Calculated properties

At the PET-OMat-S (machine-learned potential) level, V2Co3Cu3 [C2/m] shows a formation energy per atom of 0.01 eV per atom.

According to SevenNet-0 (machine-learned potential), Nb2Mo2Se5Te3 [P3m1] (remark: doubtful: it includes the strain energy of another functional's geometry) has a formation energy per atom of -0.60 eV per atom.

According to DFT (PBE), ZrGeSi2O8 [C2, no. 5] has a formation energy per atom of -2.53 eV per atom.

At the PBE+U level, Mn3AlB6O15 [R3, no. 146] shows a formation energy per atom of -2.64 eV per atom.

According to DFT (PBEsol), A15 Nb3Ir has a formation energy per atom of -0.44 eV per atom.

According to PBEsol+D4, Au2SbCl [R3m, no. 160] has a formation energy per atom of 0.10 eV per atom.

According to DFT (PBE), Mo2RhPt [P3m1, no. 156] has a formation energy per atom of 0.02 eV per atom.

According to PET-OMat-S (machine-learned potential), Al6As5Sb [Cm, no. 8] has a formation energy per atom of -0.41 eV per atom.

At the r2SCAN+D3(BJ) level, MgZnCl4 [P-4m2, no. 115] shows a formation energy per atom of -1.73 eV per atom.

At the PET-OMat-S (machine-learned potential) level, In5GaP6 [P31m, no. 157] shows a formation energy per atom of -0.26 eV per atom.

According to DFT (r2SCAN), Mn5Se8 [C2/m, no. 12] (remark: doubtful: it includes the strain energy of another functional's geometry) has a formation energy per atom of -0.57 eV per atom.

At the DFT (PBEsol) level, Ga3As2Sb [P3m1, no. 156] shows a formation energy per atom of -0.22 eV per atom.

At the DFT (LDA) level, SnCSi [Cm] shows a formation energy per atom of 0.56 eV per atom.

At the PBE+D3(BJ) level, YSbTe4 [P-6m2] shows a formation energy per atom of -0.42 eV per atom.

According to DFT (r2SCAN), LiAuSb [P4/nmm] has a formation energy per atom of -0.24 eV per atom.

Experiment gives NbN (ε, hexagonal, P63/mmc) a formation enthalpy of -236.6 kJ/mol. According to AM05, anti-NiAs-type NbN has a formation energy per atom of -1.25 eV per atom.